Q: What does LDA give for Bi2Te3 (P-3m1) (+1% biaxial strain in the (0001) plane)?
A: The hole eff. mass (directional harmonic avg.) is 0.380 mₑ.
In the lab, unstrained Bi2Te3 (R-3m) shows a hole mass of 0.2 m_e (300 K).

Q: What does rev-vdW-DF2 give for SnCdSeTe (P6_3mc) (on the lattice of SnZnSeTe) (remark: doubtful: the gap is so narrow that the bands may be inverted)?
A: The hole eff. mass (directional harmonic avg.) is 0.351 mₑ.

Q: What does PBEsol give for chalcopyrite CdSnP2 (+2% biaxial strain in the (100) plane) (remark: doubtful: the gap is so narrow that the bands may be inverted)?
A: The hole eff. mass (directional harmonic avg.) is 0.065 mₑ.

Task: estimate the PBEsol result for LiAuH2S2 (Pm) (at 12 GPa).
Answer: hole eff. mass (directional harmonic avg.) 0.302 mₑ

Q: What does r2SCAN give for NaLiLuSbS4 (P2/m)?
A: The hole eff. mass (directional harmonic avg.) is 0.366 mₑ.

Task: estimate the r2SCAN+D3(BJ) result for C6H16O14 (P-1) (at 1 GPa).
Answer: hole eff. mass (directional harmonic avg.) 1.791 mₑ

Task: estimate the r2SCAN result for Cs2CaMn2Te4 (C2/m) (+1.6% biaxial strain in the (010) plane) (remark: doubtful).
Answer: hole eff. mass (directional harmonic avg.) 0.617 mₑ

Q: What does PBEsol give for GeBr2 (P6_3mc) (remark: doubtful)?
A: The hole eff. mass (directional harmonic avg.) is 1.669 mₑ.

Task: estimate the r2SCAN result for YLuAl2O6 (P-3m1) (+2% uniaxial strain along [1-100]).
Answer: hole eff. mass (directional harmonic avg.) 1.258 mₑ, E(ε) − E(0) 2.444 meV per atom and uniaxial stress σ (positive in tension) 3.628 GPa

Q: What does rVV10 give for C7H5P (Pc) (-0.5% uniaxial strain along [010]) (remark: doubtful)?
A: The hole eff. mass (directional harmonic avg.) is 2.610 mₑ.

Task: estimate the r2SCAN-L result for CTe2 (P42/mnm).
Answer: hole eff. mass (directional harmonic avg.) 0.769 mₑ

Task: estimate the TM result for Al6NP4As (P3m1).
Answer: hole eff. mass (directional harmonic avg.) 0.362 mₑ

Q: What does PBEsol give for PbCdSe2 (P3m1) (at 4 GPa)?
A: The hole eff. mass (directional harmonic avg.) is 0.721 mₑ.

Q: What does OFR2 give for Ac2O3 (P-3m1) (-1% biaxial strain in the (0001) plane) (remark: doubtful)?
A: The hole eff. mass (directional harmonic avg.) is 1.215 mₑ.

Q: What does LDA give for Tl2SnCl6 (Fm-3m) (+0.75% biaxial strain in the (001) plane) (remark: doubtful)?
A: The hole eff. mass (directional harmonic avg.) is 0.804 mₑ.

Q: What does HSE06+D3 give for C2H7N3O2 (P-1) (-1.2% biaxial strain in the (010) plane) (remark: doubtful)?
A: The hole eff. mass (directional harmonic avg.) is 3.453 mₑ.

Q: What does r2SCAN+D3(BJ) give for Hf2Sn2S5Se3 (Pm) (remark: doubtful: the gap is so narrow that the bands may be inverted)?
A: The hole eff. mass (directional harmonic avg.) is 0.496 mₑ.

Q: What does LDA give for Cs2SnF6 (Fm-3m)?
A: The hole eff. mass (directional harmonic avg.) is 3.098 mₑ, the G_Hill is 9.00 GPa, the Young's modulus (Voigt–Reuss–Hill average) is 24.63 GPa, the elastic stiffness constant C11 is 42.77 GPa and the elastic stiffness constant C12 is 25.34 GPa.

Task: estimate the PBEsol result for InGaAl5Sb7 (R3m) (remark: doubtful: the gap is so narrow that the bands may be inverted).
Answer: hole eff. mass (directional harmonic avg.) 0.160 mₑ

Task: estimate the LDA result for CSe2 (Pa-3).
Answer: hole eff. mass (directional harmonic avg.) 0.860 mₑ

Task: estimate the HSE06 result for CdCr2GeO6 (R3) (on the lattice of CdCr2SnO6) (remark: doubtful).
Answer: hole eff. mass (directional harmonic avg.) 3.655 mₑ

Q: What does optB88-vdW give for SbAsTe3 (P2_1/m)?
A: The hole eff. mass (directional harmonic avg.) is 0.510 mₑ.

Q: What does vdW-DF-cx give for Sr2PtH4 (I4/mmm)?
A: The hole eff. mass (directional harmonic avg.) is 0.554 mₑ.

Task: estimate the PBEsol result for Al2Te3 (I4_1md).
Answer: hole eff. mass (directional harmonic avg.) 0.370 mₑ, G_Hill 10.40 GPa, Young's modulus (Voigt–Reuss–Hill average) 26.30 GPa, elastic stiffness constant C11 50.18 GPa and elastic stiffness constant C12 11.33 GPa

Q: What does HSE06 give for Ba3MgTa2O9 (P-3m1) (at 9 GPa) (remark: doubtful)?
A: The hole eff. mass (directional harmonic avg.) is 1.195 mₑ.

Task: estimate the r2SCAN result for Na2H4InO4F (P4/nmm) (remark: doubtful).
Answer: hole eff. mass (directional harmonic avg.) 5.017 mₑ

Task: estimate the PBEsol result for rhombohedral Ba2BiTaO6 (-0.8% uniaxial strain along [11-20]) (remark: doubtful: the cells may differ in a second way, such as a distortion that only some of them made, so their differences needn't come from the stated change).
Answer: hole eff. mass (directional harmonic avg.) 0.419 mₑ, E(ε) − E(0) -0.861 meV per atom and uniaxial stress σ (positive in tension) 0.434 GPa

Task: estimate the LDA result for LiBaYICl5 (P1) (remark: doubtful).
Answer: hole eff. mass (directional harmonic avg.) 3.917 mₑ

Q: What does rev-vdW-DF2 give for ScTaO4 (P21) (+4.5% shear strain between [100] and [010]) (remark: doubtful)?
A: The hole eff. mass (directional harmonic avg.) is 2.887 mₑ.

Q: What does PBEsol give for MnPtO3 (R-3) (remark: doubtful)?
A: The hole eff. mass (directional harmonic avg.) is 1.662 mₑ.

Q: What does r2SCAN+rVV10 give for LaH2Cl (R-3m)?
A: The hole eff. mass (directional harmonic avg.) is 0.505 mₑ.

Q: What does r2SCAN give for In3GaAlSb5 (Imm2)?
A: The hole eff. mass (directional harmonic avg.) is 0.060 mₑ.